Formula  Space group  System  Theory  Result
Be3LaH9  No. 1  -  r2SCAN  density 2.40 g/cm³; energy above competing phases 35 meV/atom; cohesive energy 3.04 eV/atom
Al4YN5  No. 186  -  r2SCAN  density 3.86 g/cm³; energy above competing phases 181 meV/atom; cohesive energy 5.76 eV/atom
Ba3Ir2O9  P-3m1  ion: Cu, by: interstitial, directions: 1  r2SCAN (on a learned potential's structures, which DFT didn't relax again where its forces were small, with any size correction from that potential's own relaxations)  migration barrier for interstitial Cu along the easiest path 2.47 eV
AlBaSi  No. 187  -  r2SCAN  volume 27.9 Å³ per atom
LiMgInS3  Imm2  -  r2SCAN+rVV10  shear modulus 47 GPa; Young's modulus 113 GPa
RuZr2Sb2  No. 224  -  r2SCAN  bulk modulus 118 GPa
Hf6Ta3Sn4C6  P63/mmc  -  r2SCAN  magnetic moment 0.00 μB per atom
GaZn4Ir8Si3  No. 123  -  r2SCAN  volume 13.3 Å³ per atom